| crystal | symmetry | case | functional | remark | result |
|---|---|---|---|---|---|
| magnesium iron carbide MgFe3C | R-3m, #166 | - | DFT-PBEsol | - | density of states N(E) averaged over approximately EF ± 0.4 eV 0.845 states/eV per atom; spin polarization ratio near the Fermi energy -50.43 %; largest local magnetic moment (spin contribution) 1.380 Bohr magnetons |
| Hf2TaSSe5 | - | neutral Se vacancy (site 1 of 5) in a sheet, 27-atom cell | HISS | doubtful | density of states N(E) averaged over approximately EF ± 0.4 eV 0.214 states/eV per atom |
| intermetallic Sc6ZnIn | P4/mmm, #123 | neutral scandium vacancy (next to 4 In and 8 Sc), simulation box of 32 atoms | DFT-HSE06 | - | density of states N(E) averaged over approximately EF ± 0.4 eV 0.983 states/eV per atom |
| Nb3Se4 | P63/m | La substituting for Nb, 1 in 12 | DFT-HSE06 | - | density of states N(E) averaged over approximately EF ± 0.4 eV 0.207 states/eV per atom |